DFT results

Compound, Case, Method, Remark, Result
"Mo(110), with half a layer of O in threefold hollows (2×1)", "Cl atom (bonded to Al, and to Mo of the surface; one of 2 alike) of intact adsorbed AlCl3, coverage 0.89 per nm²", RPBE ΔSCF on r²SCAN+rVV10 geometries, "not checked against measurements; at best metastable, as a reacted form is lower", "Cl 2p3/2 BE shift (after adding the work function of the surface without adsorbates, reference: Cl attached to Al in AlCl3 vapor) -2.24 eV"
pristine (0001) facet of α-phase Al2O3, "Cl atom (in Cl3Si; bonded to Si; one of 2 alike) of reacted SiCl4 (split into Cl3Si (on Al and O) and Cl (on Al)), adsorbed at a surface density of 0.73 × 10¹⁴ per cm²", HSE06 ΔSCF on r²SCAN+rVV10 geometries, not checked against measurements; other products may be lower, Cl 2p3/2 binding energy shift relative to Cl bonded to Si in gas-phase SiCl4 -1.63 eV
bare Ru(0001), "Cl atom (bonded to W, and to 2 Ru of the surface; one of 2 alike) of intact adsorbed WCl5, coverage 0.99 per nm²", PBEsol ΔSCF on r²SCAN+rVV10 geometries, "not checked against measurements; at best metastable, as a reacted form is lower", "Cl 2p3/2 BE shift (after adding the work function of the surface without adsorbates, reference: Cl attached to H in HCl vapor) -3.14 eV"
α-quartz SiO2(0001) with 9.7 geminal silanols per nm², "Cl atom (in Cl3Hf; bonded to Hf; one of 3 alike) of the adsorbed product of the step O-H* + HfCl4 → O-HfCl3* + HCl, coverage 0.70 per nm²", HSE06 ΔSCF on r²SCAN+rVV10 geometries, not checked against measurements; the product may have lower forms, Cl 2p3/2 binding energy shift relative to Cl bonded to Hf in gas-phase HfCl4 -1.31 eV